Computed values

the Sc-Zr-Rh-Zn compound ScZrRhZn [P4mm] was studied in r2SCAN meta-GGA, where its shear modulus equals 38.1 GPa, its Young's modulus equals 103 GPa, its Poisson ratio equals 0.36, its density equals 7.12 g/cm³, its hydrostatic bulk modulus equals 120 GPa and its universal anisotropy index equals 2.1. Within r2SCAN meta-GGA, Mg4ZnIn4 [I4/mmm] is found to have a shear modulus of 7.9 GPa, a Young's modulus of 22.4 GPa, a Poisson ratio of 0.42, a density of 5.19 g/cm³, a hydrostatic bulk modulus of 47.6 GPa and a universal anisotropy index of 3.6. Ag3P2O7 [Imma] was studied in r2SCAN meta-GGA, where its shear modulus equals 19.5 GPa, its Young's modulus equals 53.5 GPa, its Poisson ratio equals 0.37, its density equals 4.85 g/cm³, its hydrostatic bulk modulus equals 60.4 GPa and its universal anisotropy index equals 1.4. Within r²SCAN+rVV10, ordered Sr0.75Ca0.25Se [P4/mmm] is found to have a shear modulus of 32.0 GPa, a Young's modulus of 78.6 GPa, a Poisson ratio of 0.23, a density of 4.38 g/cm³, a hydrostatic bulk modulus of 48.1 GPa and a universal anisotropy index of 0.62.